First-principles data

Compound; System; Functional; Remark; Ru 3d5/2 core-level binding energy relative to EF (calibrated against one experimental peak) [eV]; Ru 3d5/2 binding energy shift relative to the substrate peak [eV]
Ru(0001) surface with a 1/4 ML p(2×2) oxygen adlayer in hcp hollow sites; "surface Ru atom (bonded to H and 9 Ru, and to Si of the adsorbate; 1.1 Å below the adsorbate-free surface's top heavy atom) beside intact adsorbed SiH3, surface coverage 0.99 nm⁻²"; PBEsol ΔSCF on r²SCAN+rVV10 geometries; "its lab check passed, but had no case like this; at best metastable, as a reacted form is lower"; 279.67; -0.32